4H-SiC (space group P6_3mc, #186), Ni substituting for Si (NiSi), 4H polytype, charge state -2, S = 1, at the hexagonal Si site, approximately C_3v symmetry / r2SCAN on HSE06 geometries / net spin on all the C atoms: 0.51 electrons / net spin on all the Ni atoms: 1.37 electrons / net spin on all the Si atoms: 0.12 electrons
C (space group Fd-3m), Cu on C's site, charge -1, spin 1, about C2v symmetry / HSE / net spin on all the C atoms: 1.40 electrons / net spin on all the Cu atoms: 0.60 electrons